Computed values

| crystal | symmetry | method | volume [Å^3/atom] |
|---|---|---|---|
| La6Co3Zn | P21/m | r2SCAN meta-GGA | 27.9 |
| RbKHgF6 | P3m1 | r2SCAN meta-GGA | 16.4 |
| BaPbBe2F8 | C2/m | r2SCAN meta-GGA | 14.8 |
| Nb$_3$CuAl$_3$Si$_2$ (niobium copper aluminum silicide) | P-62m | r2SCAN meta-GGA | 14.8 |